V2Au6AlC [P2/m], pair: Al Au by PET-OMATPES, in a cluster expansion on structures that the potential relaxed and DFT didn't => fraction of antisite defects at 1000 K (ML potential cluster expansion) 85.7 %, chemical ordering energy from a cluster expansion fitted to a machine-learning potential -7 meV atom⁻¹